First-principles data

- Pd4Cu3Sn2 in C2/m, (001) surface, 15.9 Å film: DFT (PBEsol) density of electronic states g(E) within roughly 0.2 eV on either side of the Fermi level 0.393 states/eV per atom
- monoclinic Ti₃W₅ in C2/m, neutral tungsten vacancy (next to 2 Ti and 6 W), simulation box of 24 atoms: DFT (r2SCAN) average outward displacement of the defect's nearest neighbors -0.073 Å, maximum atomic displacement in the host lattice 0.180 Å
- tetragonal BaPdGeSi₂ in I4mm, arsenic substitutional on germanium, 1-in-5 replacement: DFT (r2SCAN) unit-cell edge length a 4.463 Å, lattice parameter c 10.40 Å, average of the 5 shortest interatomic distances from the doping site 2.708 Å, change in cell volume per atom 0.292 %
- orthorhombic Pb₄SnS₃Se₂ in Imm2, neutral lead antisite on the selenium site (next to 6 Pb), 30-atom cell, μi = μi(pure element): AM05 (remark: doubtful: it includes the strain energy of another functional's geometry) formation enthalpy 2.9 eV
- monoclinic Cs₂BaSn₂S₄ in C2/m, (010) slab, 8.3 Å thin film: HISS electron affinity χ 1.7 eV
- hexagonal HfPdIn in P6̄2m, (101̄0) slab, 6.6 Å thin film: DFT-LDA work function 4.1 eV
- monoclinic Ca₄LuB₃O₁₀ in Cm, neutral oxygen vacancy (site 5 of 6), simulation box of 36 atoms: DD-RSH-CAM calculated widest DOS gap near the Fermi level EF 5.109 eV, calculated E_gap (HOMO-LUMO) 5.109 eV
- monoclinic ZrTaSnSe₆ in Cm, ultrathin sheet, 1L: r2SCAN+D3(BJ) cleaving energy 0.4 J m⁻²
- orthorhombic RuCo₄Ni₃ in Pmm2, (110) slab, 10.1 Å thin film: DFT (r2SCAN) total magnetic moment per atom 1.4 μB/atom
- tetragonal TiRh₂Sn in I4/mmm, tungsten substitutional on titanium, 1-in-8 replacement: DFT (PBEsol) density of electronic states g(E) within roughly 0.4 eV on either side of the Fermi level 0.618 states/eV per atom
- In6GaBi in P4/mmm, Mg substituting for In (next to 4 Ga and 8 In), 1 in 24: DFT-LDA (remark: doubtful: it includes the strain energy of another functional's geometry) substitution energy -0.2 eV
- AgSn2Bi in P21/m: DFT (PBEsol) shortest interatomic distance 2.926 Å
- tetragonal Ti₃Nb₂Ru₅ in P4/mmm, (101) slab, 12.0 Å thin film: DFT (PBEsol) surface energy σ 2.9 J m⁻²
- tetragonal Ti₅Se₄ in I4/m: r2SCAN+rVV10 density of electronic states g(E) within roughly 0.4 eV on either side of the Fermi level 0.727 states/eV per atom
- SrTl2O2 in R-3m, sheet, 1 layer: HSE06+D3 E_vac − E_VBM 5.6 eV
- CrN in I4/m, (101) surface, 8.5 Å film: DFT (PBEsol) calculated band-gap energy 0.0 eV